Simulation summary

When the dissociation of adsorbed Ta(CH₃OH)(CH₃O)₂(NH) to adsorbed Ta(CH₃O)₂(NH) and CH₃OH on N-terminated ε-TaN(101̄1) is calculated with optB88-vdW//rev-vdW-DF2 (remark: this method puts whole depositions too far uphill), the reaction energy at infinite separation of the adsorbed species is -0.72 eV.
When the Coᵢ defect in bixbyite In₂O₃ (Ia3̄, cubic) (in the growth that favours it most, with chemical potentials relative to the elements of 0 eV for Co) is calculated with r2SCAN with HSE06 band edges (remark: a lower state may be missing; not checked against measurements), the formation energy in the +2 charge state with the Fermi level at the valence band maximum is -2.49 eV, the formation energy in the +1 charge state with the Fermi level at the valence band maximum is -0.20 eV and the defect formation energy with EF halfway between the VBM and CBM is 0.12 eV.
We ran harmonic transition-state theory on RPBE//rev-vdW-DF2 on the reaction CNH* → CN* + H* on Si-terminated tetragonal WSi2(112) and found that its log10 of the reverse reaction rate per site in s⁻¹ at unit coverages and 300 °C is -0.5.
We ran harmonic transition-state theory on r2SCAN+rVV10//rev-vdW-DF2 on the reaction SiF₃I* → SiF₃* + I* on Ru/Si-terminated CsCl-type RuSi(110) (remark: the same calculation in rev-vdW-DF2 missed its lab check on barriers) and found that its log10 of the rate constant of the forward reaction in s⁻¹ at 200 °C is 8.7, its log10 of the rate constant of the forward reaction in s⁻¹ at 300 °C is 9.3, its log10 of the rate constant of the forward reaction in s⁻¹ at 400 °C is 9.8, its log10 of the reverse reaction rate per site in s⁻¹ at unit coverages and 300 °C is -4.2 and its log10 of the reactive sticking probability at 300 °C is -1.9.
We ran DLPNO-CCSD(T)/CBS//B3LYP-D4 plus ωB97M-V/SMD solvation on the aqueous cleavage of the Si-Cl bond of SiCl3-Cl by acid hydrolysis with H3O⁺ (3 further explicit waters, etchant at 1 mol/L, associative path) (remark: this method missed its lab check; probably too high, as the hydronium must stay beside the bond) and found that its Δ‡G at 25 °C (greatest increase from the reactants or any preceding local minimum) is 90.3 kJ/mol and its decadic logarithm of the Eyring–Polanyi rate per bond in s⁻¹ at 25 °C with etchant at 1 mol dm⁻³ is -3.0.
When interstitial oxygen in the asymmetric (5̄ 3̄ 4)/(3̄ 2 1) boundary with 31° misorientation in θ-phase CuAl₂ (site ranked 3 of 88 from the most stable by a learned potential, 0.91 solute atoms per nm²) is calculated with LAK + Landauer transport (remark: the same calculation in r2SCAN missed its lab check on pure metals' clean boundaries), the solute contribution to the specific grain boundary resistance is 0.082 fΩ m², the specific resistance (resistance × area) is 1.12 fΩ m², the average reflection probability R for electrons incident from the (5̄ 3̄ 4) grain is 51.7 %, the average reflection probability R for electrons incident from the (3̄ 2 1) grain is 50.2 % and the Landauer conductance per unit area is 0.4561 ×10¹⁵ S/m².
When MoCl5 adsorbed on a full inhibitor layer of bis(dimethylamino)dimethylsilane (bound by SiMe2(NMe2)2 + H* → SiC4H12N* + C2H7N; 1.7 per nm²) on OH-terminated amorphous HfO₂ (6.7 OH nm⁻²) (1.19 nm² cell, gas at 10 Pa) is calculated with transition-state theory on r2SCAN+rVV10 (remark: not checked against measurements; one patch of a glass that a learned potential made; with estimated vibrations), the base-10 logarithm of the equilibrium fractional coverage of the intact adsorbate at 400 °C, without reactions is -7.6.
When CH₃CCHC(CH₃)O/CoAl(110) with mixed Al/Co termination is calculated with optB88-vdW//rev-vdW-DF2 (remark: the same calculation in rev-vdW-DF2 missed its lab check), the formation energy w.r.t. CH₄(g) + H₂O(g) + H₂(g) is 3.96 eV.
We ran r2SCAN+rVV10 on wurtzite ZnO co-doped with Li (4.17% of cation sites) and In (4.17% of cation sites) (stress-free, one quasi-random Zn44Li2In2O48 cell, single domain) (remark: this method missed its lab check) and found that its piezoelectric modulus d33 is 14.7 pm/V, its piezoelectric modulus d31 is -7.2 pm/V, its piezoelectric modulus d15 is -15.1 pm/V and its piezoelectric strain coefficient d33,f of a laterally clamped film, along c is 6.94 pm/V.
When lone Rh atom on substrate-free pristine single-layer graphene (where it lands) is calculated with r2SCAN+rVV10, the Bader charge of Rh is 0.33 e, the Hirshfeld moment on Rh is 0.86 Bohr magnetons, the net magnetic moment (spin) is 1 Bohr magnetons and the shortest Rh–C distance d_min is 2.28 Å.
When an unsupported w-GaN(0001) film (P6_3mc, 10 cation layers) (2×2 cell, with 3 × (OH⁻ added on the positive face and H⁺ added on the negative face) per 35 Å² cell) is calculated with r2SCAN on r2SCAN+rVV10 geometries (remark: not checked against measurements; sensitive to the arrangement of H), the vacuum level difference between the polar faces (positive minus negative) is 3.11 eV.
When Er-substituted polar orthorhombic ZrO₂ with Er on 6.25% of cation sites and 1.56% of the O sites vacant to compensate it (stress-free, one quasi-random Zr30Er2O63 cell, uniform polarization reversal with the polar and spacer layers swapping roles) is calculated with r2SCAN+rVV10, the mean anion–cation relative displacement is 0.527 Å and the path-averaged effective charge of an anion is -1.97 e.